Computed values

[r2SCAN+rVV10] Zr3CoPtNiAl3 (space group P3, no. 143), neutral antisite Zr on the Al sublattice, 27-atom cell, chemical potentials of the pure elements: formation energy = 1.7 eV